amorphous InGaZnO4, Zn atom (neighbours O at 1.94, 1.98 and 2.08 Å; nearest metal In at 2.83 Å; 5.28 Å from the defect) with the most spin in its sphere at an O vacancy holding one H (charge 0; as H on metal; the missing O was bonded to 1 In and 3 Zn; nearest metals Zn at 1.7 Å, Zn at 1.9 Å, Zn at 2.6 Å, In at 2.7 Å and Ga at 3.2 Å) by LAK on r2SCAN geometries (remark: a learned potential made the glass; this form is never the stable one in HSE06) → s-orbital spin population in the atom's PAW sphere 0.092 electrons, p-electron spin moment of the atom within its PAW sphere 0.071 electrons, d-projected spin population within the atomic PAW sphere 0.000 electrons